With PBE, we obtain for the (001) surface of cubic Fe [Fm3̄m] (t_film = 15.3 Å) (remark: doubtful) a density of states within about 0.2 eV of the Fermi energy of 1.859 states/eV per atom.